| compound | method | remark | activation energy relative to the separately adsorbed reactants [eV] |
|---|---|---|---|
| the reaction Ru(CH3)Cp(CO)2* + O* → Ru(CH3)Cp(CO)* + CO2* on Ru(0001) | r2SCAN+rVV10//rev-vdW-DF2 | the same calculation in rev-vdW-DF2 missed its lab check; a lower path, on which other bonds change too, may exist | 1.94 |